First-principles data

Compound  System  Functional  Remark  Result
the first transition state in the aqueous cleavage of the Ge-Ge bond of Ge(OGeH3)(GeH3)2-GeH3 (a cluster model of germanium under its native oxide) by HF2⁻  3 further explicit waters, etchant at 1 mol/L, direct path with no adduct; at this point: Ge-F forms and Ge-Ge breaks  ωB97M-V/SMD//B3LYP-D4  -  Ge–Ge(leaving group) Wiberg bond index 0.11; partial charge on the central Ge from IAO population analysis 0.89 e; leaving-germanium IAO charge -0.40 e; Wiberg bond index of the forming Ge–F bond 0.52
intermediate in the aqueous cleavage of the Ge-Ge bond of Ge(OH)F2-GeH3 (a cluster model of germanium) by HF  3 further explicit waters, etchant at 1 mol/L, associative path; at this point: adduct  ωB97M-V/SMD//B3LYP-D4  -  Ge–Ge(leaving group) Wiberg bond index 0.91; partial charge on the central Ge from IAO population analysis 1.44 e; leaving-germanium IAO charge 0.29 e
second transition state in the aqueous oxidation of the Ge-Ge bond of GeH(OH)2-GeH3 (a cluster model of germanium) by H2O2 with HCl  3 further explicit waters, etchant at 1 mol/L, its parts already together, multistep oxidation; at this point: Ge-O forms, Ge-Ge breaks, O-O breaks and H transfer  ωB97M-V/SMD//B3LYP-D4  probably too high, as this functional overestimates saddles with a long O-O bond  Ge–Ge(leaving group) Wiberg bond index 0.60; partial charge on the central Ge from IAO population analysis 1.19 e; leaving-germanium IAO charge 0.31 e
transition state in the aqueous oxidation of the Ge-Ge bond of GeH3-GeH3 (a cluster model of germanium) by H2O2  3 further explicit waters, etchant at 1 mol/L, one-step oxidation; at this point: 2 Ge-O bonds form, Ge-Ge breaks and O-O breaks  ωB97M-V/SMD//B3LYP-D4  -  Ge–Ge(leaving group) Wiberg bond index 0.79; partial charge on the central Ge from IAO population analysis 0.32 e; leaving-germanium IAO charge 0.36 e; Wiberg bond index of the forming Ge–O bond 0.21
first transition state in the aqueous cleavage of the Ge-Ge bond of Ge(GeH3)2(OH)-GeH3 (a cluster model of germanium) by HF2⁻ with NH4⁺  3 further explicit waters, etchant at 1 mol/L, its parts already together, direct path with no adduct; at this point: Ge-F forms, Ge-Ge breaks and H transfer  ωB97M-V/SMD//B3LYP-D4  -  Ge–Ge(leaving group) Wiberg bond index 0.06; partial charge on the central Ge from IAO population analysis 0.95 e; leaving-germanium IAO charge -0.39 e; Wiberg bond index of the forming Ge–F bond 0.56
first intermediate in the aqueous cleavage of the Ge-Ge bond of GeH2(OH)-GeH3 (a cluster model of germanium) by water (helped by NH3)  3 further explicit waters, etchant at 1 mol/L, associative path; at this point: adduct  ωB97M-V/SMD//B3LYP-D4  -  Ge–Ge(leaving group) Wiberg bond index 0.96; partial charge on the central Ge from IAO population analysis 0.68 e; leaving-germanium IAO charge 0.22 e
the transition state in the aqueous oxidation of the Ge-Ge bond of Ge(GeH3)2(OH)-GeH3 (a cluster model of germanium) by H2SO5  3 further explicit waters, etchant at 1 mol/L, its parts already together, one-step oxidation; at this point: 2 Ge-O bonds form, Ge-Ge breaks, O-O breaks and H transfer  ωB97M-V/SMD//B3LYP-D4  probably too high, as this functional overestimates saddles with a long O-O bond  Ge–Ge(leaving group) Wiberg bond index 0.73; partial charge on the central Ge from IAO population analysis 0.47 e; leaving-germanium IAO charge 0.38 e; Wiberg bond index of the forming Ge–O bond 0.23